Computed values

Formula & Symmetry & System & Theory & Result \\
\hline
Zr3IrS & Cmcm & - & DFT-r2SCAN & density of electronic states at ε$_F$ 0.39 per eV per atom \\
SrZn$_2$Cl$_6$ & C2/c & - & DFT-HSE06 & calculated E$_g$ (direct) 5.70 eV; calculated E$_{gap}$ with SO coupling 5.60 eV \\
CaP & P-62m & - & DFT-r2SCAN & compression modulus 56 GPa \\
B$_3$MnMo & Cmcm & - & DFT-r2SCAN & plasma frequency ω$_p$ 4.85 eV; √⟨v_F²⟩ 4.96 ×10⁵ m/s; λ × ρ$_0$ 10.9 ×10⁻¹⁶ Ω m²; minimum plasma frequency 3.55 eV; ħω_p (max) 5.56 eV; ρλ product along the best axis 8.48 ×10⁻¹⁶ Ω m² \\
AgNiAuF$_6$ & P$\bar{3}$1c & - & r2SCAN+U & magnetic moment per atom 0.0 μB/atom \\
CrNiIr$_6$ & P4/mmm & - & DFT-r2SCAN & formation energy -0.1 eV/atom \\
ZrNbAl$_6$ & P4/mmm & - & DFT-r2SCAN & orbital-resolved DOS at E$_F$ for Zr 4d (eV⁻¹ per Zr atom) 0.55; orbital-resolved DOS at E$_F$ for Nb 4d (eV⁻¹ per Nb atom) 0.65; orbital-resolved DOS at E$_F$ for Al 3p (eV⁻¹ per Al atom) 0.076 \\
Am2Bi & I4/mmm & - & r2SCAN+rVV10 & CIELAB lightness 66; CIELAB red-green coordinate a* -2; b* coordinate in CIELAB colour space -3; C*$_{ab}$ 4 \\
Cs$_2$TeO$_4$ & Pnma & - & DFT-r2SCAN & electron occupation of the 2p subshell per oxygen atom 5.0; barycentre of the filled part of the O 2p band referenced to the valence band edge E$_v$ -1.09 eV \\
Pt$_2$SnBi$_3$ & Pm & - & r2SCAN+rVV10 & resistivity × MFP, worst axis 37.7 ×10⁻¹⁶ Ω m² \\
SrSn$_2$Sb & P4/mmm & - & r2SCAN+rVV10 & shear modulus 20.9 GPa; E 54.6 GPa; Poisson coefficient 0.31; mass per unit volume 6.55 g/cc; inverse volume compressibility 47.1 GPa; A^U 0.64 \\
F$_2$I$_4$Tl$_2$U & C2/m & - & r2SCAN+U & effective DOS N$_v$ (T = 300 K) 4.3e+19 cm^-3; energy separation to the next valence band of the same spin 0.17 eV; energy separation between the spin-up and spin-down valence-band maxima 0.53 eV \\
CaSn$_4$ & Imma & 119Sn Mössbauer resonance & DFT-r2SCAN & ⟨δ⟩ relative to CaSnO$_3$ or SnO$_2$ 2.56 mm/s \\
Rb$_2$Be$_2$Si$_2$O$_7$ & Pnn2 & - & DFT-r2SCAN & splitting of the top two valence bands 0.00 eV \\
Zr$_5$SiBi$_3$ & P6$_3$/mcm & - & DFT-r2SCAN & orbital-resolved DOS at E$_F$ for Zr 4d (eV⁻¹ per Zr atom) 0.67; orbital-resolved DOS at E$_F$ for Si 3p (eV⁻¹ per Si atom) 0.10; orbital-resolved DOS at E$_F$ for Bi 6s (eV⁻¹ per Bi atom) 0.023; orbital-resolved DOS at E$_F$ for Bi 6p (eV⁻¹ per Bi atom) 0.093 \\
CoAl$_3$ & Pnma & - & DFT-r2SCAN & principal component of the electric field gradient at the cobalt site -2.71 ×10²¹ V/m²; EFG asymmetry (Co) 0.32; Co NQCC (absolute value) 27.5 MHz; highest-frequency Co NQR line 5.84 MHz \\